First-principles data

tetragonal intermetallic WMoNi14 (P4/mmm, #123) / r2SCAN / mean Bader atomic volume of tungsten: 13.1 Å³ / mean Bader atomic volume of molybdenum: 12.5 Å³ / mean Bader atomic volume of nickel: 10.8 Å³
Sm5DyN6 (C2/m) / r2SCAN (remark: 4f levels left out) / ρ: 8.70 g/cm^3
orthorhombic chromium iridium oxide CrIrO4 (Cmmm, #65) / r²SCAN+U / partial DOS of Cr 3d states at EF per eV and Cr atom: 0.37 / partial DOS of Ir 5d states at EF per eV and Ir atom: 0.76 / partial DOS of O 2p states at EF per eV and O atom: 0.25
CdNi2TeO6 (R3) / r²SCAN+U / ΔE_hull: 8 meV atom⁻¹ / ρ: 6.66 g/cm^3 / energy of formation including the spin-orbit interaction: -1.294 eV per atom
triclinic K2CuSbCl6 (P1, #1) / HSE06 / theoretical band-gap energy: 3.06 eV
rhombohedral silver copper chromium selenide AgCu3Cr8Se16 (R3m, #160) / r2SCAN / magnetization: 0.43 T / spin polarisation at the Fermi level: 49 %
trigonal sodium thallium plutonium chloride NaTlPuCl6 (P-31c, #163) / r²SCAN+U / volume per atom: 32.5 Å3/atom
monoclinic PbGaBrCl4 (C2/m, #12) / r²SCAN+rVV10 / minimum gallium–chlorine bond distance d_min: 2.18 Å / minimum lead–bromine bond distance d_min: 2.82 Å